Computed values

amorphous phase of In-Ga-Zn-O with 3:1:1 cation stoichiometry, In atom (bonded to 6 O; 3.76 Å from the defect) at interstitial H (charge -1; as H on metal; nearest metals In at 1.7 Å, Ga at 2.4 Å, Ga at 2.9 Å, In at 2.9 Å and In at 3.2 Å) by HSE06 on r2SCAN geometries (remark: such values missed their lab check, which had only other elements; a learned potential made the glass; usually not the lowest form at this charge) → C_Q(¹¹⁵In) 172 MHz
amorphous In-Ga oxide (In:Ga = 3:1), In atom (bonded to 6 O at 2.19 to 2.37 Å), defect-free, quenched sample 6 by HSE06 on r2SCAN geometries (remark: such values missed their lab check, which had only other elements; a learned potential made the glass) → C_Q(¹¹⁵In) 179 MHz
amorphous In2O3, In atom (neighbours O at 2.01, 2.10, 2.15, 2.22 and 2.51 Å; nearest metal In at 3.15 Å; 2.44 Å from the defect) at an O vacancy (charge +2; the missing O was bonded to 3 In; nearest metals In at 2.1 Å, In at 2.2 Å, In at 2.4 Å, In at 2.8 Å and In at 3.3 Å) by LAK on r2SCAN geometries (remark: such values missed their lab check, which had only other elements; a learned potential made the glass) → C_Q(¹¹⁵In) -338 MHz, quadrupole asymmetry parameter η 0.69
amorphous In-Zn oxide (In:Zn = 2:1), In atom (bonded to 6 O; 3.00 Å from the defect) at an O vacancy holding two H (charge 0; as two H on metals; the missing O was bonded to 4 In; nearest metals In at 1.9 Å, In at 2.1 Å, In at 2.4 Å, In at 2.6 Å and In at 3.4 Å) by LAK on r2SCAN geometries (remark: such values missed their lab check, which had only other elements; a learned potential made the glass) → C_Q(¹¹⁵In) 148 MHz
amorphous phase of In-Ga-Zn-O with 3:2:1 cation stoichiometry, In atom (bonded to 6 O; 3.85 Å from the defect) at an O vacancy (charge 0; the missing O was bonded to 1 Ga and 3 Zn; nearest metals Zn at 1.6 Å, Ga at 1.7 Å, Zn at 2.3 Å, Zn at 2.5 Å and In at 3.2 Å) by LAK on r2SCAN geometries (remark: such values missed their lab check, which had only other elements; a learned potential made the glass) → C_Q(¹¹⁵In) 179 MHz
amorphous phase of In-Ga-Zn-O with 4:1:1 cation stoichiometry, In atom (bonded to 5 O; 3.50 Å from the defect) at an O vacancy with one H 3.6 Å away (charge -1; as H on metal; the missing O was bonded to 2 In, 1 Ga and 1 Zn; the metals nearest to the vacant site are Zn at 1.8 Å, In at 1.8 Å, Zn at 2.5 Å, In at 2.7 Å and In at 3.5 Å) by LAK on r2SCAN geometries (remark: such values missed their lab check, which had only other elements; a learned potential made the glass; it may ionize in a larger cell; metals trap two of the electrons, and in HSE06 such forms are almost never as stable as charge +1) → C_Q(¹¹⁵In) -238 MHz
amorphous phase of In-Ga-Zn-O with 10:1:1 cation stoichiometry, In atom (neighbours O at 2.11, 2.14, 2.15, 2.25 and 2.31 Å; H at 1.87 Å; nearest metal In at 2.95 Å; 1.87 Å from the defect) at interstitial H (charge -1; as H on metal; nearest metals In at 1.9 Å, In at 2.2 Å, Ga at 2.9 Å, Zn at 2.9 Å and In at 3.1 Å) by LAK on r2SCAN geometries (remark: such values missed their lab check, which had only other elements; a learned potential made the glass; usually not the lowest form at this charge; the sign means little, as η is near 1) → C_Q(¹¹⁵In) 220 MHz, quadrupole asymmetry parameter η 1
amorphous In-Ga oxide (In:Ga = 2:1), In atom (bonded to 6 O at 2.16 to 2.28 Å), defect-free, quenched sample 8 by r2SCAN (remark: such values missed their lab check, which had only other elements; a learned potential made the glass; the sign means little, as η is near 1) → C_Q(¹¹⁵In) -123 MHz, quadrupole asymmetry parameter η 0.94
amorphous In-Zn oxide (In:Zn = 5:1), In atom (bonded to 5 O at 2.06 to 2.23 Å), defect-free, quenched sample 7 by HSE06 on r2SCAN geometries (remark: such values missed their lab check, which had only other elements; a learned potential made the glass) → C_Q(¹¹⁵In) 190 MHz
indium zinc oxide (amorphous, 1 In per 1 Zn), In atom (bonded to 6 O; 2.92 Å from the defect) at interstitial H (charge +1; as a hydroxyl; nearest metals Zn at 2.2 Å, In at 2.6 Å, In at 2.7 Å, In at 2.7 Å and In at 2.9 Å) by HSE06 on r2SCAN geometries (remark: such values missed their lab check, which had only other elements; a learned potential made the glass) → C_Q(¹¹⁵In) 195 MHz
amorphous phase of In-Ga-Zn-O with 2:3:1 cation stoichiometry, In atom (bonded to 6 O at 2.15 to 2.27 Å), defect-free quenched configuration #5 by r2SCAN (remark: such values missed their lab check, which had only other elements; a learned potential made the glass) → C_Q(¹¹⁵In) -135 MHz, quadrupole asymmetry parameter η 0.67
amorphous phase of In-Ga-Zn-O with 2:1:3 cation stoichiometry, In atom (bonded to 5 O at 2.07 to 2.25 Å), defect-free quenched configuration #5 by r2SCAN (remark: such values missed their lab check, which had only other elements; a learned potential made the glass) → C_Q(¹¹⁵In) 230 MHz, quadrupole asymmetry parameter η 0.71